First-principles data

Y2NiP in Amm2 / PBEsol / bulk modulus B_0 95 GPa
KPF6 in R-3, (11-20) surface, 3.7 Å film / HSE12s / theoretical energy gap 10.1 eV
MgSc₂Ir in #225, (110) slab, 11.7 Å thick / HSE06 / electronic density of states near the Fermi level (within about 0.2 eV) 0.643 states/eV per atom
PdNi₄ in #12, (100) slab, 3.6 Å thick / PBEsol / theoretical energy gap 0.0 eV
BaSnF6 in Fm-3m, (001) surface, 9.1 Å film / r2SCAN / theoretical energy gap 6.4 eV
Hf3Rh2Al3 in P-62m, neutral H interstitial, 24-atom cell / r2SCAN / electronic density of states near the Fermi level (within about 0.4 eV) 0.401 states/eV per atom
WCr₈ in #139 / r2SCAN (remark: doubtful: a missing or small moment may come from starting with too little spin, or none) / E_form 0.3 eV/atom
HgSnS in P3m1 / OFR2 (remark: doubtful: the gap is so narrow that the bands may be inverted) / harmonic mean of the directional hole effective masses 0.449 m_0
Ir₄Cu₃O₁₂ in #204, Mn on the Ir site, 1 out of 8 / r2SCAN / electronic density of states near the Fermi level (within about 0.4 eV) 0.529 states/eV per atom / spin polarization P close to the Fermi level 21.40 % / maximum local spin moment 2.708 μB
TiZn in P4/mmm, (101) surface, 9.0 Å film / LDA (VWN) / electronic density of states near the Fermi level (within about 0.2 eV) 1.360 states/eV per atom
FePt₃Ga in #15, (010) slab, 14.5 Å thick / HSEsol / workfunction 5.3 eV
Ag₂In₂GeO₆ in #12, (010) slab, 9.5 Å thick / SevenNet-0 (machine-learned potential) / γ_surf 0.8 J/m2
hexagonal Ni₃In / PBEsol / electronic density of states near the Fermi level (within about 0.4 eV) 1.170 states/eV per atom / spin polarization P close to the Fermi level -18.64 % / maximum local spin moment 0.174 μB
AgCu7 in P2/m, Au substituting for Cu (site 5 of 5), 1 in 28 / BEEF-vdW / electronic density of states near the Fermi level (within about 0.4 eV) 0.282 states/eV per atom
AlInCu in #46 / WC (remark: doubtful: it includes the strain energy of another functional's geometry) / excess enthalpy over a mechanical mixture of I4/mcm Al₂Cu and I4/mcm In₂Cu 63.56 meV per atom
wolframite-type MgMoO₄, (110) slab, 3.6 Å thick / r²SCAN+rVV10 / CBM depth below vacuum 3.2 eV
Zr₃Ti₃Sn₂Si in #189 / HSE12s / electronic density of states near the Fermi level (within about 0.4 eV) 0.440 states/eV per atom
NbCo2Ni in R-3m, (0001) surface, 6.2 Å film / r2SCAN / γ_surf 2.8 J/m2
HgN₂ in #12, (010) slab, 8.7 Å thick / PBEsol / average nearest-neighbor distance 1.812 Å / minimum distance between any two atoms 1.100 Å
ScVB4 in P6/mmm / HSE06 (remark: doubtful: it includes the strain energy of another functional's geometry) / E_form -0.9 eV/atom
Ba₄Ag₂N in #11 / HSE06 / electronic density of states near the Fermi level (within about 0.4 eV) 0.563 states/eV per atom
CsLiMgS₂ in #12, P on the S site (5-fold site), 1 out of 12 / PBEsol / ΔE_sub 3.3 eV
SnSb₂Te₄ in #166, Ru on the Sn site, 1 out of 4 / r²SCAN+rVV10 / cell parameter a 4.324 Å / lattice parameter c 41.26 Å / average of the 6 shortest interatomic distances from the doping site 2.725 Å / change in average atomic volume -2.360 %
NbS2, sheet / GFN1-xTB (tight binding) / electronic density of states near the Fermi level (within about 0.4 eV) 0.903 states/eV per atom